crystal & space group & case & functional & result \\
\hline
KSe$_2$Sm & R$\bar{3}$m, no. 166 & $\mathrm{H_{i}}$ center & the study of a defect (r²SCAN+rVV10, against HSE06's band edges) & defect formation energy E$_f$ (E$_F$ at midgap, most favorable chemical potentials) 1.78 eV \\
Li$_2$Te$_3$Th & R$\bar{3}$, no. 148 & $\mathrm{H_{i}}$ center & the study of a defect (r²SCAN+rVV10, against HSE06's band edges) & defect formation energy E$_f$ (E$_F$ at midgap, most favorable chemical potentials) 1.23 eV; H⁺ interstitial formation energy at the top of the valence band (chemical potential from H$_2$ gas) 0.62 eV \\
AlH3 & R-3c & interstitial H & the study of a defect (r²SCAN, against HSE06's band edges) & defect formation energy E$_f$ (E$_F$ at midgap, most favorable chemical potentials) 0.27 eV \\
AlLi$_3$Se$_3$ & Pm, no. 6 & $\mathrm{As_{Se}}$ center & the study of a defect (r²SCAN, against HSE06's band edges) & defect formation energy E$_f$ (E$_F$ at midgap, most favorable chemical potentials) 0.17 eV \\
Lu$_2$PbSe$_4$ & Pnma, no. 62 & $\mathrm{H_{i}}$ center & the study of a defect (r²SCAN+rVV10, against HSE06's band edges) & defect formation energy E$_f$ (E$_F$ at midgap, most favorable chemical potentials) 1.54 eV \\
NaMgAs & P4/nmm & interstitial H & the study of a defect (r²SCAN+rVV10, against HSE06's band edges) & defect formation energy E$_f$ (E$_F$ at midgap, most favorable chemical potentials) 1.66 eV \\
BeS$_2$Zn & I$\bar{4}$2d, no. 122 & $\mathrm{Li_{Zn}}$ center & the study of a defect (r²SCAN, against HSE06's band edges, with one trapped carrier's self-interaction removed) & defect formation energy E$_f$ (E$_F$ at midgap, most favorable chemical potentials) -0.34 eV \\
orthorhombic indium monosulfide & - & $\mathrm{H_{i}}$ center & the study of a defect (r²SCAN+rVV10, against HSE06's band edges) & defect formation energy E$_f$ (E$_F$ at midgap, most favorable chemical potentials) 1.32 eV \\
I$_6$SnTh & P$\bar{3}$1c, no. 163 & $\mathrm{In_{Sn}}$ center & the study of a defect (r²SCAN+rVV10, against HSE06's band edges) & defect formation energy E$_f$ (E$_F$ at midgap, most favorable chemical potentials) 0.18 eV; peak emission energy E$_{em}$ 1.45 eV; classical capture barrier height in the configuration coordinate diagram 0.92 eV \\
InS$_3$Sc & I4$_1$/amd, no. 141 & $\mathrm{P_{S}}$ center & the study of a defect (r²SCAN, against HSE06's band edges) & defect formation energy E$_f$ (E$_F$ at midgap, most favorable chemical potentials) 1.47 eV; peak emission energy E$_{em}$ of the defect 1.02 eV; classical capture barrier height in the configuration coordinate diagram 0.56 eV \\
Br$_2$Li$_5$N & Immm, no. 71 & $\mathrm{H_{i}}$ center & the study of a defect (r²SCAN, against HSE06's band edges) & defect formation energy E$_f$ (E$_F$ at midgap, most favorable chemical potentials) 0.05 eV; H⁺ interstitial formation energy at the valence band edge -1.62 eV \\
Na2ThTe3 & C2/c & interstitial H & the study of a defect (r²SCAN+rVV10, against HSE06's band edges) & defect formation energy E$_f$ (E$_F$ at midgap, most favorable chemical potentials) 1.67 eV \\
Br$_6$Cu$_2$Zr & C2, no. 5 & $\mathrm{H_{i}}$ center & the study of a defect (r²SCAN+rVV10, against HSE06's band edges) & defect formation energy E$_f$ (E$_F$ at midgap, most favorable chemical potentials) 1.50 eV \\
As$_5$Cs$_3$O$_9$ & P31m, no. 157 & $\mathrm{Ge_{As}}$ center & the study of a defect (r²SCAN, against HSE06's band edges) & defect formation energy E$_f$ (E$_F$ at midgap, most favorable chemical potentials) 0.79 eV \\
O$_6$SnTa$_2$ & C2/c, no. 15 & $\mathrm{H_{i}}$ center & the study of a defect (r²SCAN, against HSE06's band edges) & defect formation energy E$_f$ (E$_F$ at midgap, most favorable chemical potentials) 1.17 eV \\
Mg$_2$O$_6$RhTa & R3, no. 146 & $\mathrm{Li_{Mg}}$ center & the study of a defect (r²SCAN, against HSE06's band edges, with one trapped carrier's self-interaction removed) & defect formation energy E$_f$ (E$_F$ at midgap, most favorable chemical potentials) -0.31 eV; E$_{peak}$ of the acceptor emission 2.26 eV; classical capture barrier height in the configuration coordinate diagram 1.47 eV \\